| Compound | System | Theory | Remark | Initial-state O 1s binding energy relative to the average for oxygen in the defect-free film [eV] | Initial-state contribution to the O 1s binding energy shift, referenced to the same atom with no defect present [eV] |
|---|---|---|---|---|---|
| InGaZnO$_{4}$ quenched into the amorphous state at 270 K ps⁻¹ | O atom (bonded to 2 In and 1 Zn; 2.99 Å from the defect) at an O vacancy holding one H (charge -1; as H on metal; the missing O was bonded to 1 In, 1 Ga and 2 Zn; nearest metals Ga at 1.9 Å, In at 2.2 Å, Zn at 2.2 Å, Zn at 2.7 Å and Zn at 3.6 Å) | r²SCAN | not checked against measurements; a learned potential made the glass; it may ionize in a larger cell; metals trap two of the electrons, and in HSE06 such forms are almost never as stable as charge +1; without the cell's charged background, about 0.2 eV higher per unit of positive charge; with the core hole its sign may differ | 0.11 | 0.02 |